an SnS-type monolayer of GeS, at -1% biaxial strain, uniform polarization reversal at fixed lattice | r2SCAN+rVV10 (remark: not checked against measurements; the gap closes away from the polar form, so it's sensitive to the k-mesh) | energy barrier for polarization reversal: 573.61 meV per 4-atom cell